DFT results

Calculations on solid Ru(C12H12) (C12H12 has SMILES c1c[cH-]c(CCc2ccc[cH-]2)c1) (molecular crystal, space group Pbca, 8 formula units per primitive cell, hypothetical packing copied from the Fe analogue) with rev-vdW-DF2 yield a mean Ru-C bond length of 2.172 Å, a shortest intermolecular C-H contact of 2.60 Å, a shortest intermolecular H-H contact of 2.26 Å, a shortest intermolecular C-C contact of 3.57 Å and a shortest intermolecular Ru-C contact of 3.90 Å. Calculations on solid Ru(C5F5)(C5H5) (C5F5 has SMILES Fc1c(F)c(F)[c-](F)c1F) (hypothetical P21/m molecular crystal with 2 formula units in the primitive cell, packing taken from the Fe analog) with rev-vdW-DF2 yield a mean Ru-C bond length of 2.175 Å, a shortest intermolecular C-C contact of 3.29 Å, a shortest intermolecular F-H contact of 2.52 Å, a shortest intermolecular F-C contact of 3.11 Å and a shortest intermolecular Ru-F contact of 3.93 Å. Calculations on solid Ru(C13H19)2 (C13H19 has SMILES C=C(C)[CH-]C1=CCC2CC1C2(C)C) (molecular crystal, space group P21, 2 formula units per primitive cell, hypothetical packing copied from the Fe analogue) with rev-vdW-DF2 yield a mean Ru-C bond length of 2.218 Å, a shortest intermolecular H-H contact of 2.02 Å, a shortest intermolecular C-H contact of 2.69 Å and a shortest intermolecular C-C contact of 3.58 Å. With rev-vdW-DF2, we obtain for solid Ru(C5Me5)2 (molecular crystal, space group Cmce, 2 formula units per primitive cell, hypothetical packing copied from the Fe analogue) a mean Ru-C bond length of 2.181 Å, a shortest intermolecular C-C contact of 3.42 Å, a shortest intermolecular C-H contact of 2.85 Å and a shortest intermolecular H-H contact of 2.37 Å.